{"compound": "Sc4Ni3Rh", "space_group": "Pmmm", "method": "DFT (r2SCAN)", "shear modulus [GPa]": 50.9, "Young's modulus (Y) [GPa]": 134, "ν": 0.32, "density ρ [g cm⁻³]": 6.00, "B [GPa]": 124, "A^U": 0.04}
{"compound": "Ca2Mg5Zn5", "space_group": "Pmmm", "method": "DFT (r2SCAN)", "shear modulus [GPa]": 35.6, "Young's modulus (Y) [GPa]": 84.8, "ν": 0.19, "density ρ [g cm⁻³]": 3.49, "B [GPa]": 45.5, "A^U": 0.13}